Simulation summary

Calculations on a surface Si atom (bonded to 3 O, and to C of the adsorbate; 1.7 Å below the adsorbate-free surface's top heavy atom) beside reacted C2F4 (turned into C2HF4O (with OH from the slab, on Si)) on α-cristobalite SiO$_{2}$(101) surface with 4.9 single silanol groups per nm² (coverage 0.61 per nm²) with r2SCAN on r2SCAN+rVV10 geometries (remark: other products may be lower) yield a ground-state Bader charge of Si of 3.13 e and a q$_{Bader}$(Si) with the core hole (hole charge included) of 3.03 e. Calculations on a surface Si atom (bonded to 3 Si, and to Br of the adsorbate; 1.9 Å below the adsorbate-free surface's top heavy atom) beside reacted HfBr4 (split into Br3ClHf (with Cl from the slab, with no bond to the surface) and Br (on Si)) on Si(100)-(2×1) with two Cl atoms per dimer, one at each end (coverage 0.85 per nm²) with r2SCAN on r2SCAN+rVV10 geometries (remark: other products may be lower) yield a ground-state Bader charge of Si of 0.60 e and a q$_{Bader}$(Si) with the core hole (hole charge included) of -0.71 e.